Simulation summary

Formula	Symmetry	System	Theory	Remark	Result
Si2N2O	Cmc21	C on N's site next to N on O's site, charge +2	r²SCAN	-	Bader charge of N (one atom 3.0 Å from the defect's centre) -2.31 e; Bader charge of N (one atom 3.3 Å from the defect's centre) -2.28 e; Bader charge of N (mean over 2 atoms 3.4 Å from the defect's centre) -2.27 e; Bader charge of Si (one atom 3.4 Å from the defect's centre) 2.99 e; Bader charge of Si (one atom 3.6 Å from the defect's centre) 3.13 e; Bader charge of N (one atom 3.6 Å from the defect's centre) -2.29 e
Ge-I	-	substitutional Si atom next to a Li interstitial defect, at the measured lattice, charge +1, C2v symmetry, local vibrational mode: the 6th highest of 6, shared by the defect's Si and Li	r²SCAN	-	isotope shift of the harmonic wavenumber (⁶Li in place of ⁷Li at the defect's Li) 3.9 cm-1; isotope shift of the harmonic wavenumber (³⁰Si in place of ²⁸Si at the defect's Si) -7.3 cm-1
wurtzite AlN	-	Ge at the Al position next to Si at the Al position, charge -1, spin 1/2, about Cs symmetry, nucleus: N with 1 Si at 1.68 Å and 2 Al at 1.84 Å, 2.62 Å from the atom with the most spin	r2SCAN on HSE06 geometries	this charge is never the stable one	quadrupole coupling eQVzz/h of ¹⁴N 0.97 MHz; net spin on the atom (in its Voronoi cell) 0.084 electrons
F-decorated V_N near the interface between Si₃N₄ and the polar GaN surfaces	-	1.2 Å inside the a-Si₃N₄ layer, measured from interface 1 with the Ga-face (0001) of GaN	HISS	one site in one model; not checked against measurements	binding energy (positive if bound) relative to a free F atom (charge +2 before and after) 6.83 eV; binding energy (positive if bound) relative to a free F atom (charge +1 before and after) 4.83 eV; binding energy (positive if bound) relative to a free F atom (charge 0 before and after) 5.38 eV; binding energy (positive if bound) relative to a free F atom (Fermi level at the VBM of GaN) 5.23 eV; binding energy (positive if bound) relative to a free F atom (Fermi level at mid-gap of GaN) 5.72 eV; binding energy (positive if bound) relative to a free F atom (Fermi level at the CBM of GaN) 4.68 eV
single W atom adsorbed on a pseudomorphic Nb bilayer on Mo(110)	-	-	transition-state theory on r2SCAN+rVV10	not checked against measurements; the added element's arrangement is assumed	rate per path of hopping in the easiest direction (25 °C) 340000 s⁻¹; rate per path of hopping in the easiest direction (100 °C) 7.3e+06 s⁻¹; rate per path of hopping in the easiest direction (250 °C) 2.4e+08 s⁻¹; rate per path of hopping in the easiest direction (400 °C) 1.7e+09 s⁻¹
indium gallium oxide (amorphous, 2 In per 1 Ga)	-	O atom (bonded to 3 In; 2.75 Å from the defect) at interstitial H (charge -1; as a hydroxyl; nearest metals Ga at 2.5 Å, In at 2.6 Å, In at 2.7 Å, Ga at 2.8 Å and In at 3.5 Å)	LAK on r2SCAN geometries	such values missed their lab check; a learned potential made the glass; it may ionize in a larger cell; metals trap two of the electrons, and in HSE06 such forms are almost never as stable as charge +1	quadrupole coupling C_Q of ¹⁷O 3.88 MHz
hydroxylated monoclinic HfO2(-111), with 2.3 terminal OH, 2.3 bridging OH and 2.3 H2O per nm²	-	C atom (in C4H13N2Si; bonded to 3 H and N; one of 4 alike) of the adsorbed product of the step O-H* + SiH(NMe2)3 → O-SiH(NMe2)2* + HNMe2, coverage 0.76 per nm²	r2SCAN ΔSCF on r2SCAN+rVV10 geometries	its lab check passed, but had no case like this; the product may have lower forms	core-level C 1s binding energy (from the vacuum level of the adsorbate-free surface, calibrated to one measured line) 290.28 eV
amorphous In-Ga oxide (In:Ga = 1:2)	-	H atom (of a hydroxyl; nearest O at 0.979 and 2.08 Å; its O has Ga at 1.96 Å (which has 5 O), In at 2.18 Å (6 O), In at 2.60 Å (4 O)) at interstitial H (charge -1; as a hydroxyl; nearest metals Ga at 2.5 Å, In at 2.7 Å, Ga at 3.1 Å, In at 3.2 Å and Ga at 3.2 Å)	r²SCAN	such values missed their lab check, which had only other elements; a learned potential made the glass; the structure isn't a minimum in HSE06; metals trap two of the electrons, and in HSE06 such forms are almost never as stable as charge +1; includes a lasting rearrangement of the glass	quadrupole coupling C_Q of ²H 0.255 MHz; field-gradient asymmetry η 0.06
zinc-blende CdTe	F4̄3m	F at the Te position, defect charge of +1	r²SCAN	such values missed their lab check, which had only other elements	initial-state Cd 3d binding-energy shift from the perfect crystal (one atom 5.3 Å from the defect's centre) 0.22 eV; initial-state Te 3d binding-energy shift from the perfect crystal (mean over 4 atoms 5.4 Å from the defect's centre) 0.36 eV
wurtzite ZnO	P6₃mc	N at the O position next to a Zn interstitial, charge +1, C1 symmetry, local vibrational mode: the highest of 3 found about its light atoms, mainly a stretch of Zn-N	HSE06 at r2SCAN's lattice	its lab check passed, but had no case like this	harmonic wavenumber 672 cm-1
In₂O₃ in the amorphous phase	-	O atom (bonded to 3 In; 3.03 Å from the defect) at an O vacancy (charge 0; the missing O was bonded to 3 In; nearest metals In at 1.9 Å, In at 2.0 Å, In at 2.3 Å, In at 2.5 Å and In at 3.4 Å)	LAK on r2SCAN geometries	such values missed their lab check; a learned potential made the glass; it may ionize in a larger cell; includes a lasting rearrangement of the glass	quadrupole coupling C_Q of ¹⁷O 3.65 MHz
zinc-blende SiGe	F-43m	vacancy of Ge next to interstitial H, an ordered alloy, net spin 1 μB at charge 0 and 0 μB at charge -1	DD-r2SCAN	the same atoms are lower as another defect; the spin is unsure; a lower electronic state was found; such values missed their lab check	effective phonon energy (charge 0, along the 0/-1 configuration coordinate) 14 meV; relaxation energy (charge -1, from the geometry of charge 0) 0.35 eV; Huang Rhys factor (charge -1, from the geometry of charge 0) 25; effective phonon energy (charge -1, along the 0/-1 configuration coordinate) 14 meV